First-principles data

r2SCAN-D4//ωB97X-D3(BJ) predicts that the polar dissociation of an isolated CuCl(C2H4) molecule to CuCl⁻ and C2H4⁺ by electron impact (remark: not checked against measurements) has a thermochemical threshold energy at 0 K of 10.65 eV. r2SCAN+rVV10 gives one Cu atom on free-standing pristine monolayer h-BN, at 2% biaxial tension (at the transition state for crossing the sheet) a distance from the sheet's mid-plane of 0.07 Å, a Bader charge of Cu of 0.48 e, a Hirshfeld moment of Cu of 0.22 μB, a net spin moment of 1 μB, a shortest Cu-N distance of 1.83 Å and a shortest Cu-B distance of 1.86 Å. PBEsol on HSE06 geometries predicts that F on C's site next to a vacancy of Si in 4H-SiC (space group P63mc) (4H polytype, charge 0, spin 1/2, on the hexagonal site of C and the quasi-cubic site of Si, about C1 symmetry, nucleus: Si with 4 C at 1.83 to 1.90 Å, 1.83 Å from the atom with the most spin, the 3rd highest in isotropic coupling's size of 3 such) (remark: the isotropic part lacks core polarization) has an isotropic ²⁹Si hyperfine coupling a of 18.2 MHz and an axial ²⁹Si hyperfine coupling b (A∥ = a + 2b) of -1.02 MHz. PBE0-D3(BJ) on r2SCAN+rVV10 geometries gives one Ne atom in a-Al2O3 (site of lowest insertion energy in one supercell, nearest atom of the unperturbed glass 2.51 Å from its center, tightest contact Ne–O 2.60 Å) (remark: not checked against measurements; a learned potential made the glass) a solution energy (from the free gas, negative if bound) of 0.31 eV. r²SCAN gives a Zn atom (bonded to 4 O; 3.01 Å from the defect) at interstitial H (charge -1; as H on metal; nearest metals Zn at 1.7 Å, Zn at 1.9 Å, Zn at 2.1 Å, Ga at 2.7 Å and Zn at 2.7 Å) in low-density amorphous structure of InGaZnO4 at 5.53 grams per cubic centimetre (remark: such values missed their lab check; a learned potential made the glass; usually not the lowest form at this charge) a quadrupole coupling C_Q of ⁶⁷Zn of 29.8 MHz and a field-gradient asymmetry η of 0.60. r2SCAN+rVV10 gives AsH3 on CH3-terminated Si(111), all top-layer Si dangling bonds capped by CH3 (undissociated, 0.87 molecules/nm²) a shortest nonbonded distance from adsorbate As to surface H of 3.11 Å and a largest change in As-H bond length on adsorption of 0.002 Å. a mean-field microkinetic model on r2SCAN+rVV10//rev-vdW-DF2 (worse than guessing on published processes) predicts that the three-step RuH2(PF3)4/SiCl4/H2 thermal ALD process for RuSi on Ru/Si-terminated RuSi(110) (CsCl structure) (doses: 10 Pa for 2 s then 100 Pa for 10 s then 100 Pa for 10 s, with 5 s purges) (remark: this model missed its lab check; growth from the precursor alone may be false; self-limited growth, off the film's composition; not yet steady) has a net Ru growth per cycle (200 °C) of 0.49 atoms/nm² and a net Si growth per cycle (200 °C) of 0.74 atoms/nm². CCSD(T)//ωB97X-D3(BJ) gives gaseous GaHEt2 (name: diethylhydridogallium) a vertical ionization energy of 9.23 eV.